First-principles data

low-density amorphous InGaZnO4 (mass density 4.75 g/cm³) containing an H_i defect, simulation cell of 168 atoms, sample ID 1; HSE06 (relaxed in HSE06) + transition-state theory with r2SCAN prefactors (remark: a learned potential made the glass; the activation energy is too high, to judge by measurements); common logarithm of the defect's effective diffusion coefficient in cm² s⁻¹, 100 °C, E_F = E_C, trapping at charge -1 included: -16.0; common logarithm of the defect's effective diffusion coefficient in cm² s⁻¹, 200 °C, E_F = E_C, trapping at charge -1 included: -13.1; common logarithm of the defect's effective diffusion coefficient in cm² s⁻¹, 300 °C, E_F = E_C, trapping at charge -1 included: -11.1; common logarithm of the defect's effective diffusion coefficient in cm² s⁻¹, 400 °C, E_F = E_C, trapping at charge -1 included: -9.8